Simulation summary

crystal, symmetry, case, lab value, theory, remark, bulk modulus B_0 [GPa]
Ge1 Mn1 Se4, "C2/m, monoclinic", -, -, r²SCAN+rVV10, -, 36
Au2 Ga1 Se3, "Cc, monoclinic", -, -, MACE-MPA-0 (machine-learned potential), -, 36
aluminium tantalate, "Cmcm, orthorhombic", -, -, SevenNet-l3i5 (machine-learned potential), -, 91
Ag2 Al9 Cu1, "C2/m, monoclinic", -, -, PET-OMat-S (machine-learned potential), -, 79
CuPdAu7, P-31c, -, -, EAM (force field), -, 168
N1 S2, "Im-3, cubic", -, -, MACE-MPA-0+D3(BJ) (machine-learned potential), -, 19
Fe4 Pd3 Pt1, "C2/m, monoclinic", -, -, EAM (force field), -, 178
Bi5 Eu2 In1, "I4/mmm, tetragonal", -, -, DFT (r2SCAN), not the ground state, 46
Ga1 I4 In2 Na1, "P2/m, monoclinic", -, -, PET-OMat-S (machine-learned potential), -, 15
Cr1 Fe4 Rh1, "F-43m, cubic", -, -, DFT (LDA), doubtful, 250
Al1 Ba2 O1 Sr1, "P4/mmm, tetragonal", on the lattice of Ba2SrInO, -, hybrid DFT (HSE06), -, 32
Ni4BPb, P4/mmm, -, -, DFT-PBEsol, -, 160
Ba2 Ir1 Pt1 Sb2, "P-6m2, hexagonal", -, -, DFT-PBEsol, -, 68
C₃H₅AuClN, "P2₁/m, monoclinic", -, -, MACE-MPA-0+D3(BJ) (machine-learned potential), -, 10
argon, "Fm-3m, cubic", at 4 GPa, "Ar (solid, Fm-3m) at ambient pressure: bulk modulus = 2.68 GPa (0 K, zero-temperature value)", HSE06+D3, -, 23
Cu2 Ta1, "Immm, orthorhombic", -, -, PET-OMat-S (machine-learned potential), doubtful: it relaxed to a cell whose proportions differ from the given one's by over 8%, 165
ScIn2S4, Imma, -, -, MACE-MPA-0 (machine-learned potential), -, 48
N4 Ti3 Y1, "P6₃/mmc, hexagonal", -, -, DFT (r2SCAN), -, 254
Bi2 S2 Se1, "R-3m, rhombohedral", -, -, rev-vdW-DF2, -, 35
Mg1 Ni2, "Fd-3m, cubic", -, -, MACE-MPA-0 (machine-learned potential), -, 122
Au4 In3 Mn1, "I4/mmm, tetragonal", -, -, MACE-MPA-0 (machine-learned potential), -, 80
Mn7 Ru1, "Im-3m, cubic", -, -, hybrid DFT (HSE06), doubtful, 63
Pt4 Y5, "C2/m, monoclinic", -, -, MACE-MPA-0 (machine-learned potential), -, 77
AgTlGeF6, F-43m, -, -, PET-MAD-S 1.6 (machine-learned potential), -, 49
Sc5HfAg4, P4/mmm, -, -, DFT (r2SCAN), -, 86
W2Ru5Ir, Amm2, -, -, MACE-MPA-0 (machine-learned potential), -, 370
Au7 Ge1, "Fm-3m, cubic", -, -, PET-OMat-S (machine-learned potential), -, 107
O6 Sr1 Te1 Zr1, "P312, trigonal", -, -, MACE-MPA-0 (machine-learned potential), -, 84
As1 Ge1 Zr3, "Cmcm, orthorhombic", -, -, PET-OMAD-S (machine-learned potential), -, 115
Al4 Co1 Ni4 Ru2, "P3m1, trigonal", -, -, PET-OMat-S (machine-learned potential), -, 165
Cu2 I4 Mg1, "I-42m, tetragonal", -, -, DFT-PBEsol, -, 21
Ag2 Al1 O4 Sc1, "R-3m, rhombohedral", -, -, SevenNet-l3i5 (machine-learned potential), -, 136